DFT results

At the DFT-r2SCAN level, Rb2PaF7 (space group C2/c, monoclinic) shows an electronic permittivity of 2.39, an ionic permittivity of 8.45, a refractive index of 1.55, a birefringence of 0.020, a reflectance below the gap of 0.046 and an electronic polarisability of 12.5 Å³ per formula unit.